Simulation summary

Calculations on an Au1 Ga1 Zr1(001) slab (space group Pnma) (d_slab = 11.8 Å) with r2SCAN+D3(BJ)-ATM yield a work function of 4.06 eV.